{"formula": "amorphous In-Ga-Zn oxide (In:Ga:Zn = 2:1:2)", "case": "In atom (bonded to 4 O and 1 H; to 5 O without the defect; 2.17 Å from the defect) at an O vacancy holding two H (charge +2; as one H on metal and a hydroxyl; the missing O was bonded to 1 In, 1 Ga and 1 Zn; nearest metals Ga at 1.7 Å, In at 2.3 Å, Zn at 2.4 Å, In at 3.3 Å and Zn at 3.4 Å)", "xc": "DFT (r2SCAN)", "remark": "not checked against measurements; a learned potential made the glass; without the cell's charged background, about 0.2 eV higher per unit of positive charge; with the core hole its sign may differ", "initial-state In 1s binding-energy shift (relative to its element's mean in the defect-free film) [eV]": 0.61, "initial-state In 1s binding-energy shift (relative to the same atom without the defect) [eV]": 0.82}
{"formula": "substitutional fluorine impurity (F_O) in an amorphous oxide of Ga and Zn in the atomic ratio 1:1", "xc": "DD-PBE0", "remark": "a learned potential made the glass; not checked against measurements", "standard deviation over sites of the Fermi level, counted upwards from the conduction band minimum, at which the ion takes two electrons and parts into a neutral O vacancy and a distant ion (charge +1) [eV]": 0.28}
{"formula": "antiparallel bilayer of GaSe-type AlSe on HfSe2 sliding from AbC AccA to AbC BaaB stacking", "case": "stacking sequence read from the bottom up, capital letters denote anions, lattice-matched by strain", "xc": "rev-vdW-DF2", "remark": "not checked against measurements; sensitive to the choice of valence shells", "interlayer binding energy (in AbC AccA stacking) [meV/Å²]": 17.99, "sliding barrier (out of AbC AccA stacking) [meV per unit cell]": 21.13, "sliding barrier per area (out of AbC AccA stacking) [meV/Å²]": 1.740, "sliding barrier (out of AbC BaaB stacking) [meV per unit cell]": 7.19, "peak interlayer shear stress (out of AbC AccA stacking) [MPa]": 348}
{"formula": "baddeleyite (ZrO2)", "case": "In replacing Zr (In(Zr)), charge 0, spin 1/2, about C1 symmetry, nucleus: Zr with 7 O at 2.06 to 2.28 Å, 2.13 Å from the atom with the most spin", "xc": "PBEsol on HSE06 geometries", "remark": "a lower, rearranged state exists; the isotropic part lacks core polarization", "axial ⁹¹Zr hyperfine coupling b (A∥ = a + 2b) [MHz]": 0.28}